{"compound": "C4H10Cu2I2N2", "space_group": "C2/c, monoclinic", "method": "r2SCAN+rVV10", "stiffness coefficient c46 [GPa]": -2.8}
{"compound": "6H-perovskite Ba3ZnOs2O9", "method": "r2SCAN meta-GGA", "V/N [Å^3/atom]": 13.7}
{"compound": "Ag3MnSc3S8", "space_group": "R-3m", "method": "r2SCAN meta-GGA", "electric field gradient (EFG) V_zz at silver nuclei [×10²¹ V/m²]": -3.04, "EFG asymmetry parameter η at the Ag site": 0.18, "electric field gradient (EFG) V_zz at manganese nuclei [×10²¹ V/m²]": -1.02, "EFG asymmetry parameter η at the Mn site": 0.00, "magnitude of the Mn quadrupole coupling constant [MHz]": 8.12, "highest NQR transition frequency for Mn [MHz]": 2.44}
{"compound": "NiPtCuGa", "space_group": "Pmmm, orthorhombic", "method": "r2SCAN meta-GGA", "average Ni Bader charge [e]": 0.03, "average Pt Bader charge [e]": -0.88, "average Cu Bader charge [e]": 0.18, "average Ga Bader charge [e]": 0.67}